Crystal; Symmetry; Functional; Formation energy [eV/atom]
In4Ga2P5As; P3m1; DFT-PBEsol; -0.2
Ba₂PbSe₄; I4/mmm, No. 139; DFT-PBEsol; -1.1